| compound | symmetry | system | method | remark | result |
|---|---|---|---|---|---|
| interstitial F in amorphous Ga-Zn oxide (Ga:Zn = 5:1) | - | at a site where it rests at charge -1 as a fluoride ion, with F bonded to Ga at 1.96 Å, Ga at 2.06 Å, Fermi level at the conduction band minimum, against ½F2 | HISS | a learned potential made the glass; not checked against measurements; one site in one model | formation energy (charge -1) -4.49 eV |
| B(ads) on Rh(211) | - | - | optB88-vdW//rev-vdW-DF2 | the same calculation in rev-vdW-DF2 missed its lab check | formation energy (against BH3(g) and H2(g)) -1.91 eV |
| MoBr2 on Si-terminated Mo3Si(110) | - | - | rev-vdW-DF2 | this method missed its lab check | formation energy (against Mo(s), HBr(g) and H2(g)) -2.47 eV |
| an O vacancy near the interface of Al2O3 on GaN(0001) | - | 3.8 Å into the amorphous Al2O3 from interface 2, the N face, (000-1), of GaN against Al2O3, at a site bonded to 4 Al, Fermi level at the VBM of GaN, against O2 molecules | HISS | one site in one model; not converged with the cell's size; a lower structure may be missing; not checked against measurements | formation energy (charge +2) -0.72 eV |
| SiH3SiHSiH3 on Si-terminated tetragonal MoSi2(112) in the presence of preadsorbed oxygen (12.1 × 10¹⁴ atoms/cm²) | - | 1.24 nm² cell | r2SCAN+rVV10//rev-vdW-DF2 | the same calculation in rev-vdW-DF2 missed its lab check on clean surfaces; the surface itself rearranges; the layer has a lower arrangement that the search missed; may include a further rebuilding of the surface | formation energy (against SiH4(g) and H2(g)) -0.56 eV; change in adsorption energy from the clean surface (positive if weaker) 0.53 eV |
| interstitial F in a non-crystalline In-Ga-Zn mixed oxide (In:Ga:Zn = 1:1:4 by moles of metal) | - | at a site where it rests at charge -1 as a fluoride ion, with F bonded to Ga at 2.00 Å, Zn at 2.14 Å, Zn at 2.50 Å, Fermi level at the conduction band minimum, against ½F2 | DD-PBE0 | a learned potential made the glass; not checked against measurements; one site in one model | formation energy (charge -1) -3.51 eV |
| W(CH3C(CH2)(CH3)N) fragment adsorbed on the (110) surface of tungsten | - | - | rev-vdW-DF2 | this method missed its lab check | formation energy (against W(s), CH4(g), NH3(g) and H2(g)) 2.54 eV |
| C2H5 on Al-terminated RuAl(100) with 9.3 preadsorbed Al atoms per nm² | - | 1.07 nm² cell | rev-vdW-DF2 | this method missed its lab check on clean surfaces | formation energy (against CH4(g) and H2(g)) 0.87 eV; change in adsorption energy from the clean surface (positive if weaker) 0.12 eV |
| one hydrogen atom at an oxygen vacancy site in a-InGaZnO4 (cooling rate of 270 K/ps) | - | mean over 4 sites with 2 In + 2 Zn around the site, Fermi level at the conduction band minimum, against ½O2 and ½H2 | DFT-HSE06 | a learned potential made the glass; not checked against measurements | formation energy (charge +1) 3.07 eV |
| TiSi2 (titanium disilicide) | Fddd | point defect V_Si^0 | PBEsol on r2SCAN geometries | not checked against measurements | formation energy (against bulk Si) 2.91 eV |
| oxygen vacancy (V_O) in amorphous indium gallium zinc oxide with In:Ga:Zn = 3:2:1 | - | mean over sites, Fermi level at the conduction band minimum, against ½O2 | DFT-r2SCAN | a learned potential made the glass; not checked against measurements; some of its traps are shallow in r2SCAN, and may ionise in a larger cell | formation energy (charge 0) 3.73 eV |
| NH adsorbed on the N/Ti termination of TiN(100) | - | - | optB88-vdW//rev-vdW-DF2 | the same calculation in rev-vdW-DF2 missed its lab check | formation energy (against NH3(g) and H2(g)) 0.45 eV |